Simulation summary

GGA-PBEsol run on PbGe2F6 (#12) finished: electron effective mass m* = 0.77 mₑ